Simulation summary

Compound  Symmetry  System  Functional  Remark  Result
the gas-phase dissociative electron attachment e⁻ + InMe2(OH) → InMe(OH) + CH3⁻  -  -  B2GP-PLYP-D3(BJ)//ωB97X-D3(BJ)  not checked against measurements  thermochemical threshold energy at 0 K 2.61 eV
gaseous CoHCpCl(CO)  -  -  ωB97X-D3(BJ)  a species has a lower, rearranged form  dipole moment 5.25 D
α-Ge  -  substitutional Ag, total magnetization (μB): 2 for q = -1, 1 for q = -2  HSE06  the spin is unsure  mass-weighted displacement ΔQ between the charge states (-1/-2) 2.35 amu^½ Å; largest displacement of an atom between the charge states (-1/-2) 0.09 Å
gaseous ZnH(NMe2)  -  name: (dimethylamido)hydridozinc  binary-encounter-Bethe (BEB) theory on Hartree-Fock orbitals with an ωB97M-V threshold  not checked against measurements  peak total electron-impact ionization cross section 11.2 Å²; electron energy at the peak of the ionization cross section 78 eV
interstitial Zr inside the layer in free-standing monolayer 1T-ZrS2  -  -  r²SCAN+rVV10  depends on the cell's size; a carrier spreads over the cell; the same atoms are lower as another defect; not checked against measurements  formation energy when neutral (from hcp Zr) 0.90 eV; formation energy when neutral (Zr-rich) 0.90 eV; formation energy when neutral (S-rich) 6.09 eV
heavily As-doped Si3Ge (P-4m2) with 1.56% substitution on the Ge sublattice (1.9×10²⁰ cm⁻³)  -  ordered alloy, neutral dopants in a periodic supercell, undoped r2SCAN lattice parameters, without SOC  LAK on r²SCAN geometries  the same calculation in HSE06 missed its lab check; the sampled k-points may miss some valleys  optical effective mass (undoped host with as many electrons in jellium) 0.444 m_e; unscreened plasma energy (undoped host with as many electrons in jellium) 0.765 eV
amorphous HfO2 layer deposited on amorphous In3GaZn2O8  -  interface no. 1  TASK  one small model of the interface; the same calculation in HSE06 missed its lab check  valence band offset (VBM of amorphous In3GaZn2O8 less that of amorphous HfO2) 0.59 eV; conduction band offset (CBM of amorphous HfO2 less that of amorphous In3GaZn2O8) 2.66 eV
the reaction CH3CH* → CH2CH* + H* on Si-terminated ZrSi2(021) (axes c < a < b)  -  -  harmonic transition-state theory on optB88-vdW//rev-vdW-DF2  the same calculation in rev-vdW-DF2 missed its lab check on barriers  log10 of the forward rate constant in s⁻¹ (200 °C) 7.9; log10 of the forward rate constant in s⁻¹ (300 °C) 8.7; log10 of the forward rate constant in s⁻¹ (400 °C) 9.3; log10 of the backward rate constant in s⁻¹ (300 °C, per site at unit coverages) 5.1
a free-standing (111) film of 4 cation layers cut from polar orthorhombic (Pca21) Hf0.5Zr0.5O2  -  polar axis c, Hf and Zr in alternate planes, with 1 × (OH⁻ added on the positive face and H⁺ added on the negative face) per 45 Å² cell  r²SCAN+rVV10  the same calculation in HSE06 missed its lab check; sensitive to the arrangement of H; the k-mesh can miss a band edge  ionisation energy (from the bulk band edge, polarization's positive face) 6.97 eV; ionisation energy (from the bulk band edge, polarization's negative face) 6.50 eV
sinoite (Si2N2O)  -  vacancy on the N sublattice neighboring a C atom occupying a N lattice site, charge +3, spin 1/2, about C1 symmetry, nucleus: Si with 1 O at 1.61 Å and 3 N at 1.71 to 1.74 Å, 4.43 Å from the atom with the most spin  HSE06  -  net spin on the atom (in its Voronoi cell) 0.002 electrons; net s spin on the atom (in its PAW sphere) 0.001 electrons; net p spin on the atom (in its PAW sphere) 0.001 electrons
LaNiC2  Amm2  r2SCAN structure, axes a < b < c  LAK  -  ballistic conductance per area (across the (001) plane) 0.321 ×10¹⁵ S/m²; ballistic conductance per area (across the (100) plane) 0.539 ×10¹⁵ S/m²; ballistic conductance per area (across the (010) plane) 0.415 ×10¹⁵ S/m²; ballistic conductance per area (across the (110) plane) 0.499 ×10¹⁵ S/m²; ballistic conductance per area (across the (101) plane) 0.501 ×10¹⁵ S/m²; ballistic conductance per area (across the (011) plane) 0.376 ×10¹⁵ S/m²
the reaction Mo((CH3)3CN)(N(CH3)2)* → Mo(N(CH3)2)* + (CH3)3CN* on Si-terminated hexagonal MoSi2(10-11)  -  -  harmonic transition-state theory on r²SCAN+rVV10//rev-vdW-DF2  the same calculation in rev-vdW-DF2 missed its lab check on barriers; the saddle has no imaginary mode on a rigid slab  log10 of the forward rate constant in s⁻¹ (200 °C) 10.3; log10 of the forward rate constant in s⁻¹ (300 °C) 11.0; log10 of the forward rate constant in s⁻¹ (400 °C) 11.5; log10 of the backward rate constant in s⁻¹ (300 °C, per site at unit coverages) 7.1
gaseous HfOBr  -  name: bromooxohafnium  ωB97M-V without VV10//ωB97X-D3(BJ)  not checked against measurements  mean static electronic polarizability 13.6 Å³
conversion of [GeF5(OH)]²⁻ and HF to [GeF6]²⁻ and H2O in the aqueous phase  -  -  r²SCAN-D4/SMD//B3LYP-D4 with no outer waters  not checked against measurements, and ωB97M-V/SMD's mean absolute error on binding constants is 8.1 log units  log10 of the equilibrium constant at 25 °C 8.9
aqueous conversion of [NbO(C2H4NO2)(OH)3]⁻ (distorted octahedral, singlet, ligand bound by 1 amine N and 1 carboxyl O) to [NbO2(C2H4NO2)(OH)]⁻ (trigonal bipyramidal, singlet, ligand bound by 1 amine N and 1 carboxyl O)  -  balanced by liquid water; ligand, in any protonation state: glycinate  PBE0-D3(BJ)/SMD//B3LYP-D4 with no outer waters  not checked against measurements  standard Gibbs energy change at 25 °C 5.7 kJ/mol
the gas-phase dissociation Ir(MeCp)(C2H4) → Ir(C2H4) + MeCp  -  -  ωB97M-V//ωB97X-D3(BJ)  not checked against measurements  bond dissociation energy at 0 K 3.89 eV